Computed values

diamond cubic silicon, magnesium substitutional, ground-state configuration in each charge state
functional: hybrid DFT (HSE06)
lowest principal value of the elastic dipole (positive if it expands the crystal) (charge 0): 4.8 eV
middle principal value of the elastic dipole (positive if it expands the crystal) (charge 0): 4.8 eV
highest principal value of the elastic dipole (positive if it expands the crystal) (charge 0): 11.7 eV

wurtzite gallium(III) nitride [P6_3mc], gallium monovacancy, overall spin moment 3 μB when the defect charge is 0, 2 μB when it is -1
functional: DD-r²SCAN
remark: the spin is unsure; such values missed their lab check
vertical emission energy if radiative (electron capture at charge 0): 1.44 eV
vertical photoionization energy (electron release from charge -1): 2.51 eV
vertical emission energy if radiative (hole capture at charge -1): 1.18 eV
vertical photoionization energy (hole release from charge 0): 2.25 eV

(101) surface of α-cristobalite SiO2 with a single-silanol density of 4.9 nm⁻², etch step (*O)2SiF2 + CHF3(g) → (*O)SiF3 + *OCHF2 (CHF3 breaking the Si-O back bond; once the site has reacted with 1 HF), 1.63 nm² slab model
functional: rev-vdW-DF2//r²SCAN+rVV10
remark: r2SCAN+rVV10 missed its lab check on barriers
activation barrier (from the adsorbed state): 2.25 eV
transition-state energy (relative to the separated reactants): 2.01 eV
reverse barrier: 1.97 eV
overall barrier (largest rise from any state to a later one): 2.25 eV

amorphous InGaZnO4 of low density (5.53 g/cm³), Zn atom (bonded to 4 O; 3.59 Å from the defect) at an O vacancy (charge 0; the missing O was bonded to 2 In and 2 Zn; nearest metals In at 1.6 Å, In at 1.9 Å, Zn at 2.4 Å, Zn at 3.1 Å and Ga at 3.6 Å)
functional: HSE06 on r²SCAN geometries
remark: such values missed their lab check; a learned potential made the glass
quadrupole coupling C_Q of ⁶⁷Zn: 37.3 MHz

baddeleyite-type hafnium dioxide, substitutional bromine impurity at the oxygen site, defect charge +3, O site with CN = 3, host d(O–Hf) = 2.04–2.14 Å
functional: DFT (r2SCAN)
remark: such values missed their lab check, which had only other elements; the frozen core may make Hf's shifts 10 to 20% too large
initial-state Hf 4f binding-energy shift from the perfect crystal (one atom 2.4 Å from the defect's centre): 0.89 eV
initial-state Hf 4f binding-energy shift from the perfect crystal (one atom 2.5 Å from the defect's centre): 0.87 eV
initial-state Hf 4f binding-energy shift from the perfect crystal (one atom 2.8 Å from the defect's centre): 0.81 eV
initial-state Hf 4f binding-energy shift from the perfect crystal (one atom 3.3 Å from the defect's centre): 0.82 eV

Mo(PF2)2(PF3)3* dissociation into Mo(PF2)(PF3)3* and PF2* on Mo(110)
functional: harmonic transition-state theory on rev-vdW-DF2
remark: this method missed its lab check on barriers; a bond is so stretched that an adsorbate may be little more than its pieces; the path may not begin at the reactant's pose
log10 of the forward rate constant in s⁻¹ (200 °C): 9.4
log10 of the forward rate constant in s⁻¹ (300 °C): 10.0
log10 of the forward rate constant in s⁻¹ (400 °C): 10.5

reaction Ru(chd)* + O* → Ru(cyclo[CH2CHCHCHCHCH])* + OH* on Ru(10-11), chd: 1,3-cyclohexadiene
functional: r²SCAN+rVV10//rev-vdW-DF2
remark: this method puts whole depositions too far uphill
reaction energy (each species adsorbed separately): -0.18 eV

Ir(111) (clean surface), Cl atom (in Cl2Ga; bonded to Ga, and to Ir of the surface) of reacted GaCl3 (split into Cl2Ga (on Ir) and Cl (on Ir)), coverage = 0.98/nm2
functional: r²SCAN+rVV10
remark: other products may be lower
bond length Cl-Ga: 2.38 Å
bond length Cl-Ir (to the surface): 2.44 Å
height above the adsorbate-free surface's top heavy atom: 2.5 Å

gas-phase dissociative ionization e⁻ + Zn(OEt) → Zn⁺ + OEt + 2 e⁻
functional: r²SCAN-D4//ωB97X-D3(BJ)
remark: not checked against measurements; a structure keeps a stray imaginary mode
thermochemical threshold energy at 0 K: 10.65 eV

(0001)-oriented α-Al2O3 with its surface hydroxylated to 15.3 bridging OH per nm², surface O atom (bonded to H and 2 Al, and to Al of the adsorbate; donating 2 H bonds to O; 0.1 Å above the adsorbate-free surface's top heavy atom) beside intact adsorbed AlMe2(OiPr), coverage = 0.73/nm2
functional: PBEsol ΔSCF on r²SCAN+rVV10 geometries
remark: its lab check passed, but had no case like this
core-level O 1s binding energy (from the vacuum level of the adsorbate-free surface, calibrated to one measured line): 536.41 eV
core-level O 1s binding-energy shift (relative to the substrate's own line): 2.07 eV

beta-Si3N4 [P63/m], interstitial Si, net spin 0 μB at charge +2 and 1 μB at charge +1
functional: HISS
remark: other motions may carry the capture; such barriers missed their lab check, and real ones can be far lower
Marcus capture barrier (hole capture at charge +1): 1.05 eV

freestanding (-111)-oriented monoclinic HfO2 (P21/c) thin film with a thickness of 6 cation layers, adsorbate-free, 1 Mg substituted for Hf and 1 O removed per 44 Å² cell, Mg at surface cation sites
functional: r²SCAN+rVV10
remark: not checked against measurements
solution energy (taking up rock-salt MgO and giving off monoclinic HfO2): 0.295 eV per Mg
change on doping in the vacuum-level step (face near the dopants minus far face): -0.30 eV

AlMe3 adsorbed on 4H-SiC(0001), with one H on each top Si atom, associative (non-dissociative) adsorption at 1.02 nm⁻²
functional: r²SCAN+rVV10
remark: not checked against measurements
adsorption energy (against half a free Al2Me6 molecule): 0.19 eV

Cu(111) (clean surface), surface Cu atom (bonded to 9 Cu, and to N of the adsorbate; 0.1 Å above the adsorbate-free surface's top heavy atom; one of 3 alike) beside intact adsorbed NO, coverage = 1.14/nm2
functional: r²SCAN+rVV10
shortest bond length Cu-Cu: 2.49 Å
longest bond length Cu-Cu: 2.61 Å
bond length Cu-N (to the adsorbate): 1.97 Å

gaseous Si2, name: disilicon
functional: r²SCAN-D4//ωB97X-D3(BJ)
remark: this method's mean absolute error is over its lab check's limit
adiabatic electron affinity: 2.09 eV

pair of neutral Tc and Ba atoms in vacuum, head-on approach along the lowest potential curve found, at the stated c.m. energy
functional: scalar-relativistic PBE0
remark: not checked against measurements
distance of closest approach (at 1 eV): 1.937 Å
distance of closest approach (at 3 eV): 1.841 Å
distance of closest approach (at 10 eV): 1.674 Å
distance of closest approach (at 30 eV): 1.476 Å
distance of closest approach (at 100 eV): 1.219 Å
distance of closest approach (at 300 eV): 0.974 Å

SiIN(C(CH3)(NCH3))(CH3) adsorbed on Ru/Si-terminated CsCl-type RuSi(110)
functional: optB88-vdW//rev-vdW-DF2
remark: the same calculation in rev-vdW-DF2 missed its lab check
formation energy (against CH4(g), NH3(g), SiH4(g), HI(g) and H2(g)): 1.06 eV

scandium trialuminide [Pm-3m], vacancy-mediated migration of chromium, substituting for Al, as a complex with a vacant Al site
functional: DFT (r2SCAN)
remark: not checked against measurements; activation energies built on it missed their lab check
migration barrier (in all three dimensions): 1.18 eV
top of the highest hop in which the guest moves (above the lowest guest-vacancy pair): 1.18 eV

hydroxylated hexagonal La2O3(0001), with 10.0 OH per nm², reaction HfCl4 → HfCl3* + Cl*, 1.20 nm² cell
functional: HSE06-D3(BJ)//r²SCAN+rVV10
remark: r2SCAN+rVV10 missed its lab check on barriers; includes a rearrangement of the surface; other bonds change too; the slab has a lower form; the surface has many forms, and lower ones may exist
activation barrier (from the adsorbed state): 0.69 eV

2H-molybdenum diselenide, substitutional yttrium impurity at the molybdenum site
functional: r²SCAN+rVV10
remark: this charge state isn't settled
Bader charge of the Y atom (defect charge 0): 1.71 e
Bader charge of the Y atom (defect charge -1): 1.70 e

a-ZrO2 on a-Al2O3, O atom (bonded to 1 H at 0.96 Å and 3 Zr at 2.21 to 2.40 Å; bonded to the added H; 0.5 Å into the amorphous ZrO2 from the interface) at interstitial H (charge +1; at the interface) in a stack
functional: r²SCAN ΔSCF on HSE06 geometries
remark: atoms' shifts narrowly missed their lab check; one small model of the interface
core-level O 1s binding-energy shift (relative to the mean line inside the amorphous ZrO2 without the defect): 2.61 eV

CH2NH adsorbed on Si/Ti-terminated C54-TiSi2(131) (axes a < b < c)
functional: detailed balance with unit sticking on RPBE//rev-vdW-DF2
remark: the same calculation in rev-vdW-DF2 missed its lab check on binding energies
log10 of the desorption rate constant in s⁻¹ (200 °C): 3.2
log10 of the desorption rate constant in s⁻¹ (300 °C): 5.7
log10 of the desorption rate constant in s⁻¹ (400 °C): 7.5

reaction of adsorbed RhH(PF3)4 with adsorbed H to form adsorbed Rh(PF3)4 and H2 on silicon-terminated RhSi(011) (MnP-type structure with b < a < c)
functional: r²SCAN+rVV10//rev-vdW-DF2
remark: this method puts whole depositions too far uphill
reaction energy (each species adsorbed separately): -0.47 eV

reaction N(CH3)2* + N2H4* → HN(CH3)2* + NH2NH* on N-terminated ε-TaN(10-11)
functional: harmonic transition-state theory on RPBE//rev-vdW-DF2
log10 of the forward rate constant in s⁻¹ (200 °C, per site at unit coverages): 9.4
log10 of the forward rate constant in s⁻¹ (300 °C, per site at unit coverages): 9.9
log10 of the forward rate constant in s⁻¹ (400 °C, per site at unit coverages): 10.3
log10 of the backward rate constant in s⁻¹ (300 °C, per site at unit coverages): 5.4